DFT results

Q: What does optB88-vdW give for a neutral O interstitial in WMoS2Se2 [P-6m2] (36-atom cell, from the pure elements) (remark: doubtful: it includes the strain energy of another functional's geometry)?
A: The formation enthalpy is -0.61 eV.

Q: What does LDA give for an As dopant on a Cd site in stannite Cu2CdSiTe4 (site fraction 1/4) (remark: doubtful: it includes the strain energy of another functional's geometry)?
A: The substitutional energy is 1.90 eV.

Q: What does optB88-vdW give for the (10-10) facet of trigonal Ba2Ca7 [P-31m] (11.9 Å thick film) (remark: doubtful)?
A: The work function is 1.20 eV.

Task: estimate the PBEsol result for the (110) facet of tetragonal RhPdZnAl [P4mm] (8.5 Å thick film).
Answer: work function 4.90 eV

Q: What does PBEsol+DMFT give for a neutral interstitial B atom in tetragonal Sc2CrPt9 [P4/mmm] (supercell of 24 atoms)?
A: The highest long-lived on-site d-electron moment in the paramagnetic (PM) phase is 4.022 μB and the maximum instantaneous local moment of a d shell is 4.162 μB.

Q: What does PBEsol give for a (001)-oriented film of VCuAl (≈8 Å thick, Cu → Ag substitution at the outermost Cu sites)?
A: The work function is 4.61 eV.

Q: What does TM give for the neutral Br vacancy (site 2 of 3) in monoclinic ordered La2Br2.5Cl0.5 [C2/m] (supercell of 30 atoms)?
A: The average DOS within approximately ±0.4 eV of the Fermi level is 0.577 states/eV per atom.

Task: estimate the PBEsol result for a Pt dopant on an Y site in CrB-type YSi (Pt doping level: 12.5%).
Answer: average DOS within approximately ±0.4 eV of the Fermi level 0.518 states/eV per atom

Q: What does r²SCAN give for the (101) facet of tetragonal Ti4CoPd [P4/mmm] (11.4 Å thick film)?
A: The work function is 3.30 eV.

Q: What does HSE12 give for the (010) facet of M-type GdTaO4 (11.0 Å thick film)?
A: The maximum local spin moment is 6.942 μB.

Q: What does PBEsol give for the (010) surface of WPt2Ge3 [Pmc21] (9.3 Å film)?
A: The average DOS within approximately ±0.2 eV of the Fermi level is 0.676 states/eV per atom.

Q: What does HISS give for the (11-20) facet of O3-NaTiS2 (10.4 Å thick film)?
A: The average DOS within approximately ±0.2 eV of the Fermi level is 0.205 states/eV per atom.

Q: What does r²SCAN+D3(BJ)-ATM give for a neutral Sc vacancy (site 2 of 3) in Sc2InN3 [Pmmm] (48-atom cell) (remark: doubtful: the moment doesn't fit the electron count, so bands are partly filled on this k-mesh)?
A: The total spin moment per cell is 2.187 μB and the maximum local spin moment is 0.372 μB.

Task: estimate the HISS result for the (100) facet of orthorhombic Cs3AuGe4 [Pmmn] (17.8 Å thick film) (remark: doubtful: it includes the strain energy of another functional's geometry).
Answer: surface energy γ 0.28 J m⁻²

Q: What does vdW-DF3-opt1 give for the (111) surface of L12 TaRh3 [Pm-3m] (8.9 Å film)?
A: The average DOS within approximately ±0.2 eV of the Fermi level is 1.035 states/eV per atom.

Q: What does HSE06 give for a Ni dopant on a Ti site in cubic Ti4Co7Ge6 [Im-3m] (Ni doping level: 25%)?
A: The average DOS within approximately ±0.4 eV of the Fermi level is 0.297 states/eV per atom.